Calculated properties

VCo6Ge (No. 123) ((001) in-plane biaxial strain of -1%) was studied in DFT-r2SCAN (remark: doubtful), where its density of states within about 0.2 eV of the Fermi level equals 1.022 states/eV per atom, its spin polarisation near the Fermi level equals -45.47 % and its largest spin moment on one atom equals 1.769 μB.
Sc5Sb4Se (Immm) (on the lattice of Sc5Sb4S) was studied in mBEEF, where its density of states within about 0.2 eV of the Fermi level equals 0.251 states/eV per atom.
V2NiRh (No. 63) (+2% [100] uniaxial strain) was studied in DFT-r2SCAN, where its density of states within about 0.2 eV of the Fermi level equals 1.008 states/eV per atom, its energy relative to the unstrained cell equals 1.935 meV/atom and its uniaxial stress, positive in tension equals 2.339 GPa.
Pt2Se3 (Cmcm) was studied in TASK, where its density of states within about 0.2 eV of the Fermi level equals 0.237 states/eV per atom.
Within DFT-r2SCAN, AgSe (No. 87) (+1.2% [001] uniaxial strain) is found to have a density of states within about 0.2 eV of the Fermi level of 0.341 states/eV per atom, an energy relative to the unstrained cell of 1.263 meV/atom and a uniaxial stress, positive in tension of 1.371 GPa.
Within DFT (LDA), lead monotelluride (No. 221) (at a pressure of 4.5 GPa) is found to have a density of states within about 0.2 eV of the Fermi level of 0.643 states/eV per atom and a mean Fermi velocity of 7.723 10⁵ m/s.
Within vdW-DF2, Sn3Ge4Si3 (Imm2) is found to have a density of states within about 0.2 eV of the Fermi level of 0.027 states/eV per atom.
Within DFT-HSE06, Sc5Pt4Si (P4/mmm) (remark: doubtful) is found to have a density of states within about 0.2 eV of the Fermi level of 0.335 states/eV per atom.
Rh2Pd3 (R-3m) (at 2 GPa) was studied in DFT-PBEsol, where its density of states within about 0.2 eV of the Fermi level equals 1.698 states/eV per atom.
Within DFT-HSE06, PbHgSTe (No. 119) is found to have a density of states within about 0.2 eV of the Fermi level of 0.170 states/eV per atom.
Within HLE17, GeWS2Se2 (No. 12) is found to have a density of states within about 0.2 eV of the Fermi level of 0.386 states/eV per atom.
Mn2HgC (No. 166) was studied in DFT (LDA), where its density of states within about 0.2 eV of the Fermi level equals 0.591 states/eV per atom, its mean Fermi velocity equals 2.559 10⁵ m/s, its spin polarisation near the Fermi level equals -40.46 % and its largest spin moment on one atom equals 2.147 μB.